Simulation summary

At the rev-vdW-DF2//r²SCAN+rVV10 level, the reaction O-ZrCl3* + H2O → O-ZrCl2(OH)* + HCl (co-reactant's ligand exchange; following O-H* + ZrCl4 → O-ZrCl3* + HCl; the grafted Zr is bonded to one O and two OH of the surface) on hydroxylated α-Al2O3(0001) surface with 15.3 nm⁻² of bridging OH (1.37 nm² supercell) (remark: not checked against measurements) shows an energy change on reactant adsorption (adsorbed minus separated) of -0.74 eV, a reaction energy with reactants and products at infinite separation of 0.37 eV, a pre-desorption reaction energy E_rxn (vs. separated reactants) of -0.17 eV and an E_des of the gas-phase product of 0.55 eV.
According to DFT-HSE06, the Al-N pair (Al_B–N_B) in hexagonal boron nitride (at the measured lattice, charge +1, spin 1/2, about C1 symmetry, nucleus: N with 1 N at 1.34 Å, 1 B at 1.46 Å and 1 Al at 1.80 Å, 1.34 Å from the atom with the most spin) has an atomic p spin population ρ_p (PAW sphere) of 0.083 electrons.
According to ωB97M-V//r²SCAN+rVV10, the reaction Zr(HCOO)3* + F* + HCOOH(g) → Zr(HCOO)4* + HF(g) at a top Zr atom (originally bonded to 6 F; already out on the surface, 6.4 Å from its lattice site) on fluorinated monoclinic ZrO2(-111), with 18.0 F per nm² (in a rebuilt form of the surface, 1.33 nm² cell) (remark: not checked against measurements; includes a rearrangement of the surface; the last uptake includes an O atom's return to its site; the surface has many rebuilt forms, and lower ones may exist; the surface is metastable, as it has a lower form) has a reaction energy for uptake of the ligand of -0.22 eV.
According to r²SCAN-D4//ωB97X-D3(BJ), the gas-phase dissociative ionization e⁻ + WO2(NMe2) → WO2 + NMe2⁺ (rearranged) + 2 e⁻ (remark: not checked against measurements) has a thermochemical threshold at 0 K of 10.25 eV.
At the RPBE//rev-vdW-DF2 level, SiH2Cl2(ads) → SiHCl2(ads) + H(ads) on CoSi2(111) (Si termination, Co precoverage 5.4 nm⁻²) (surface cell area 1.12 nm²) (remark: an adsorbed state may be short-lived; it may split as it lands) shows an activation barrier relative to the adsorbed reactant of 0.01 eV.
At the RPBE//rev-vdW-DF2 level, N2O adsorbed on Ru(0001) precovered with 1.3 cod per nm² (1.59 nm² cell, cod: 1,5-cyclooctadiene) (remark: the same calculation in rev-vdW-DF2 missed its lab check on clean surfaces) shows an E_ads (negative if bound) of -0.18 eV.
At the HSE06 on r²SCAN+rVV10 geometries level, a bilayer of BiTeBr (Te-Bi-Br from the bottom) in AbC BaC stacking (stacking listed bottom to top, anions in uppercase) (remark: not checked against measurements) shows a VBM energy at 0.24 of the way from Γ to K, with the vacuum level above the slab set to zero of -7.005 eV, a contribution of layer 1 from the bottom to the valence band maximum of 5 %, a contribution of layer 2 from the bottom to the valence band maximum of 95 %, a CBM energy at the Γ point referenced to the top-surface vacuum level of -5.551 eV, a projected weight of the lowest-energy conduction band state on layer 1 from the bottom of 93 % and a projected weight of the lowest-energy conduction band state on layer 2 from the bottom of 7 %.
At the rev-vdW-DF2 level, the reaction Ni(iPr-amd)2* + H* → Ni(iPr-amd)* + HiPr-amd* on Ni/Si-terminated NiSi(010) (axes b < a < c) (HiPr-amd: N,N'-diisopropylacetamidine, iPr-amd: N,N'-diisopropylacetamidinate) (remark: this method missed its lab check; the surface itself rearranges; the barrier may be far too high, as the path may not begin at the reactant's lowest pose; only an estimate, as no saddle converged) shows a reaction barrier referenced to the separately adsorbed reactants of 1.21 eV.
At the PBEsol on r²SCAN+rVV10 geometries level, a short-circuited Cu(001)/PbZr0.5Ti0.5O3(001)/Cu(001) capacitor with a tetragonal P4mm film (16 cation planes thick, ending in (Zr,Ti)O2 below and PbO above, ordered alloy, fcc Cu strained to fit the film, single domain, polarized toward the top interface) (remark: not checked against measurements) shows an electric field in the film perpendicular to the interfaces (positive in the polarisation direction) of -1.4 MV/cm.
According to rev-vdW-DF2, gaseous Cd2(C7H14NS2)4 in the saturated vapor over solid Cd2(C7H14NS2)4 (C7H14NS2 has SMILES CC(C)N(C(=S)[S-])C(C)C) (molecular crystal, space group P21/c, Z = 2 in the primitive cell) (remark: this method missed its lab check on differences between like compounds; melting and decomposition are ignored; this method overstates metal-organics' vapor pressures, on average over tenfold; this functional's sublimation energies depend on the pseudopotentials) has an amount fraction at the temperature at which the equilibrium vapour pressure is 1 Torr of 2.2e-06.
According to DFT-r2SCAN, Ni on Ga's site at the As core of the 90° Shockley partial in GaAs [F-43m] (Burgers vector 1/6⟨112⟩, line along ⟨110⟩, glide plane (111), core structure: glide set, with the double-period reconstruction, one defect per 16.0 Å of line) (remark: this method missed its lab check in Si; includes the potential of a charged line, which depends on the cell) has a defect–dislocation binding energy at E_F = E_V + 0.2 eV, positive for attraction of 0.77 eV and a defect–dislocation binding energy at E_F = E_V + 0.82 eV, positive for attraction of 1.24 eV.
At the r²SCAN+rVV10 level, HBr on unpassivated, bare Re(0001) (non-dissociative adsorption, θ = 0.95 nm⁻²) (remark: at best metastable, as a reacted form is lower in r2SCAN+rVV10) shows a slab deformation energy of 0.04 eV, an adsorbate distortion energy of 0.00 eV, an interaction term of the adsorption energy, with adsorbate and surface in their deformed geometries of -0.56 eV, a dispersion component of the adsorption energy from the nonlocal correlation functional of -0.23 eV, a change in zero-point vibrational energy on adsorption of 0.03 eV and a top harmonic vibrational wavenumber of the adsorbate of 2440 1/cm.
At the HSE06-D3(BJ)//r²SCAN+rVV10 level, the reaction N-H* + ZrCp(NMe2)3 → N-Zr(C5H5)(NMe2)2* + HNMe2 (first ligand exchange) on 2×1-reconstructed silicon (100) surface with each dimer capped by one NH2 and one H, every NH2 at the same end along the row (1.18 nm² supercell) (remark: its k-points omit Γ, so the gap may be too wide) shows a lowest unoccupied eigenvalue of the final-state slab (E_vac = 0, any gas-phase product removed) of -2.44 eV.
At the HISS + one-dimensional multiphonon theory with HSE06 coupling level, Ag at the Ge position (Ag_Ge) in rutile germania (total magnetic moment 0 μB for q = +1 and 1 μB for q = 0, metastable configuration at q = +1) (remark: other routes probably dominate; such values missed their lab check badly, and real capture can be far faster) shows a direct multiphonon-emission cross section for valence-band hole capture at room temperature, q = 0 of 3e-22 cm².
At the ωB97M(2) with measured sublimation enthalpies level, the reaction Rh(CH2CHCHCH2)Cp(g) + 1/2 CH3OH(g) → Rh(s) + CpH(g) + CH2CHCHCH2(g) + 1/2 HCHO(g) (remark: the same calculation in ωB97M-V missed its lab check) shows a ΔH_298K for the reaction of 0.74 eV.
According to LAK on r²SCAN geometries, an O atom (bonded to 3 In and 1 Ga; 3.00 Å from the defect) at interstitial H (charge -1; as a hydroxyl; nearest metals In at 2.6 Å, In at 2.6 Å, In at 2.7 Å, In at 2.7 Å and In at 3.1 Å) in amorphous ternary oxide containing indium and gallium in a mole ratio of 3 to 1 (remark: such values missed their lab check; a learned potential made the glass; metals trap two of the electrons, and in HSE06 such forms are almost never as stable as charge +1; includes a lasting rearrangement of the glass) has a ¹⁷O quadrupolar coupling constant C_Q of -2.57 MHz.
According to DFT-HSE06, Ag in an interstitial position (Ag_i) in ordered GeSe0.75S0.25 [P-1, No. 2] (atomically ordered alloy) (remark: a lower state may be missing; this method missed its lab check) has a highest stable charge state of 1 e and a lowest thermodynamically stable charge state of -1 e.
According to DFT-r2SCAN, an In atom (bonded to 5 O; 3.08 Å from the defect) at an O vacancy holding one H (charge -1; as H on metal; the missing O was bonded to 3 In; nearest metals In at 2.0 Å, In at 2.1 Å, In at 2.3 Å, In at 3.1 Å and In at 3.3 Å) in amorphous In-Ga-Zn-O (In:Ga:Zn = 4:1:1) (remark: such values missed their lab check, which had only other elements; a learned potential made the glass; metals trap two of the electrons, and in HSE06 such forms are almost never as stable as charge +1; includes a lasting rearrangement of the glass) has a ¹¹⁵In quadrupolar coupling constant C_Q of 221 MHz and an electric-field-gradient (EFG) asymmetry η of 0.54.
According to ωB97X-D3(BJ), the transition state of the gas-phase abstraction Cu(P(CH3)3)(acac) + Cl → Cu(P(CH2)(CH3)2)(acac) + HCl (doublet path; acac: acetylacetonate) has a bond-breaking C···H distance of 1.39 angstrom, a Mayer bond order of the scissile carbon–hydrogen bond of 0.43, a length of the forming Cl–H bond of 1.51 angstrom and a MBO of the forming Cl–H bond of 0.58.
According to DFT-r2SCAN, wz-ZnO with Y and compensating vacancies on 12.5% and 6.25% of the cation lattice sites, respectively (fully relaxed Zn39Y6O48 supercell, one special quasi-random structure) (remark: the same calculation in r2SCAN+rVV10 missed its lab check) has an ion-clamped dielectric constant perpendicular to c of 4.11 and an electronic contribution-only relative permittivity ε_∞,33, 3 ∥ c of 4.19.
At the r²SCAN on HSE06 geometries level, the In-Ta pair (In_Hf–Ta_Hf) in monoclinic hafnia (charge +1, spin 1/2, about C1 symmetry, nucleus: In with 7 O at 2.11 to 2.37 Å, part of the defect, 2.2 Å from the atom with the most spin) (remark: the isotropic part lacks core polarization) shows a ¹¹⁵In isotropic hyperfine constant of -70.8 MHz and a ¹¹⁵In dipolar hyperfine coupling T (A∥ = A_iso + 2T) of -1.67 MHz.
According to r²SCAN on r²SCAN+rVV10 geometries, one N2 molecule in MgSiO3 with an amorphous structure (at one cell's bottleneck, in a ring of 2 Mg, 4 Si and 6 O atoms, centred 1.88 Å from the nearest atom of the undisturbed glass, closest contact N to O 2.25 Å) (remark: not checked against measurements; a learned potential made the glass; a lower path may be missing) has a permeation activation energy E_P (maximum along the most favorable pathway through the glass, measured from the free gas) of 3.30 eV and a diffusion energy barrier ΔE_diff (top of the easiest pathway through the glass, with the lowest-energy site as zero) of 2.60 eV.
According to r²SCAN on r²SCAN+rVV10 geometries, a surface O atom (bonded to H and Zn, and to Hf of the adsorbate; accepting an H bond from O; 0.1 Å above the adsorbate-free surface's top heavy atom) beside the adsorbed product of the step O-H* + Hf(NEtMe)4 → O-Hf(NEtMe)3* + HNEtMe on hydroxylated wurtzite-phase ZnO(10-10) carrying 3.0 terminal and 3.0 bridging OH with 3.0 co-adsorbed H2O per nm² (adsorbate coverage of 0.75 per nm²) (remark: the product may have lower forms) has a Bader charge on O in the ground state of -1.32 e and a net Bader charge of the core-ionized oxygen atom, core-hole charge included of -0.84 e.
At the HSE06+D3(BJ) level, a regular bond between Al and Sn near the interface of amorphous Al2O3 on (001) SnO (0.7 Å into the SnO from interface 1, total charge 0, reaction: Al-Sn + HCl → Al-Cl + H-Sn) (remark: one path at one site in one model; not checked against measurements) shows an E_IS − E(site⁰) − E(HCl, gas) of -0.22 eV, a transition-state energy relative to the isolated neutral site and gas-phase HCl of 0.95 eV and an energy of the final state with respect to the neutral site plus free HCl of 0.13 eV.
According to PBEsol on HSE06 geometries, Mn at the Sn position (Mn_Sn) in rutile tin dioxide (charge -1, spin 2, about C2h symmetry, nucleus: Sn with 6 O at 2.00 to 2.08 Å, 3.71 Å from the atom with the most spin, mean of 2 alike) (remark: rough, as it's sensitive to the k-mesh; the isotropic part lacks core polarization) has a ¹¹⁹Sn isotropic hyperfine parameter of -17.2 MHz and an anisotropic part (A∥ − a)/2 of the ¹¹⁹Sn hyperfine interaction of -1.12 MHz.
At the LAK on r²SCAN geometries level, a Zn atom (neighbours O at 1.89, 1.91, 1.91 and 2.47 Å; nearest metal Ga at 2.92 Å; 4.52 Å from the defect) at an O vacancy holding one H (charge 0; as H on metal; the missing O was bonded to 3 In and 1 Zn; nearest metals Zn at 1.8 Å, In at 2.2 Å, In at 2.4 Å, In at 2.6 Å and Zn at 3.0 Å) in amorphous InGaZnO4 (remark: not checked against measurements; a learned potential made the glass; it may ionize in a larger cell; the isotropic part lacks core polarization; this form is never the stable one in HSE06) shows an isotropic value of the ⁶⁷Zn hyperfine A tensor of 9.4 MHz, a smallest-magnitude principal value of the ⁶⁷Zn hyperfine tensor of 5.5 MHz, a ⁶⁷Zn hyperfine coupling A_yy (intermediate-magnitude principal value) of 6.6 MHz and a principal value of A(⁶⁷Zn) with the largest magnitude of 16.1 MHz.
At the DFT-PBEsol level, a single Mn adatom on Pd(111) shows a closest Pd separation at the diffusion saddle point (lowest-barrier hop) of 2.38 angstrom, a z_TS − z_top(clean) for the lowest-barrier hop of 1.82 angstrom, a Bader charge in the transition state (TS) of the easiest hop of 0.71 e and an abs(μ_spin) on the adatom (Hirshfeld, easiest-hop saddle) of 4.49 μ_B.
According to DFT-r2SCAN, an O atom (bonded to 3 In and 1 Ga; to 2 In, 1 Ga and 1 Zn without the defect; 3.39 Å from the defect) at an O vacancy holding one H (charge -1; as H on metal; the missing O was bonded to 1 In, 1 Ga and 1 Zn; nearest metals Zn at 1.5 Å, Ga at 1.8 Å, In at 2.0 Å, Ga at 2.7 Å and Zn at 3.5 Å) in amorphous In-Ga-Zn oxide (In:Ga:Zn = 2:1:1) (remark: such values missed their lab check; a learned potential made the glass; the structure isn't a minimum in HSE06; it may ionize in a larger cell; metals trap two of the electrons, and in HSE06 such forms are almost never as stable as charge +1) has a ¹⁷O quadrupolar coupling constant C_Q of 4.67 MHz and an electric-field-gradient (EFG) asymmetry η of 0.52.
At the PBEsol ΔSCF on r²SCAN+rVV10 geometries level, a surface Mo atom (bonded to 10 Mo, and to 2 C and Hf of the adsorbate; 0.3 Å above the adsorbate-free surface's top heavy atom) beside intact adsorbed HfCp(NMe2)3 on bare Mo(110) surface (adsorbate coverage of 0.89 per nm²) (remark: its lab check passed, but had no case like this; partly dissociated, with a bond stretched by over 18%) shows a Mo 3d5/2 core-level binding energy relative to E_F (calibrated against one experimental peak) of 228.01 eV and a Mo 3d5/2 binding energy shift relative to the substrate peak of 0.11 eV.
At the DFT-r2SCAN level, an O atom (neighbours Zn at 2.01 Å (which has 4 O), Zn at 2.01 Å (5 O), In at 2.14 Å (6 O), In at 2.22 Å (6 O); 3.49 Å from the defect) at an O vacancy holding one H (charge +1; as H on metal; the missing O was bonded to 2 In and 2 Zn; nearest metals Zn at 1.9 Å, In at 2.1 Å, In at 2.2 Å, Zn at 2.7 Å and Zn at 3.4 Å) in amorphous ternary oxide containing indium and zinc in a mole ratio of 1 to 2 (remark: such values missed their lab check; a learned potential made the glass; includes a lasting rearrangement of the glass) shows a ¹⁷O quadrupolar coupling constant C_Q of 1.91 MHz and an electric-field-gradient (EFG) asymmetry η of 0.39.
At the RPBE on r²SCAN geometries level, vacancy-mediated Hf diffusion in purple plague [Fm-3m, No. 225] (replacing aluminum, with an aluminum-site vacancy as its partner) (remark: not checked against measurements) shows a solute–vacancy binding enthalpy at 0 K (positive when the pair is bound) of 0.08 eV.
At the r²SCAN (VASP) level, Zr on B's site at the coherent twin boundary on (111) in BP [F-43m] (a rotation twin, charge +1, relative to its site in the bulk on the polar fault's lower-energy side) (remark: not checked against measurements; uncertain by about 0.005 eV from the potential step across the fault) shows a site energy at 1.0 Å from the fault center toward the anion face (hexagonal stacking) of 0.239 eV, an E_site at d = 1.6 Å from the fault center (cation-face side, cubic layer) of -0.081 eV, an E_site (cubic stacking, 3.6 Å from the fault midplane toward the anion face) of 0.146 eV, an E_site at d = 4.3 Å from the fault center (cation-face side, cubic layer) of 0.079 eV and an E_site at d = 6.9 Å from the fault center (cation-face side, cubic layer) of 0.048 eV.